Computed values

| Crystal | Case | Theory | Remark | C_Q(¹⁷O) [MHz] |
|---|---|---|---|---|
| amorphous InGaZnO₄ with a low mass density of 5.53 g cm⁻³ | O atom (bonded to 1 In, 1 Ga and 1 Zn; 3.62 Å from the defect) at an O vacancy (charge 0; the missing O was bonded to 2 In, 1 Ga and 1 Zn; nearest metals Zn at 1.5 Å, Ga at 1.6 Å, In at 2.3 Å, In at 2.6 Å and Zn at 3.8 Å) | LAK on r²SCAN geometries | such values missed their lab check; a learned potential made the glass | -3.61 |